Simulation summary

When a Ca substitutional on Al adjacent to a Mg substitutional on Al (Ca$_{Al}$–Mg$_{Al}$) in 2H-AlN (charge -1, spin 1/2, about Cs symmetry, nucleus: N with 4 Al at 1.86 to 1.91 Å, 2.8 Å from the atom with the most spin, mean of 2 alike) is calculated with PBEsol on HSE06 geometries, the isotropic ¹⁴N hyperfine coupling a is 2.22 MHz, the axial ¹⁴N hyperfine coupling b (A∥ = a + 2b) is 3.06 MHz, the quadrupole coupling eQVzz/h of ¹⁴N is 0.11 MHz and the net spin on the atom (in its Voronoi cell) is 0.056 electrons.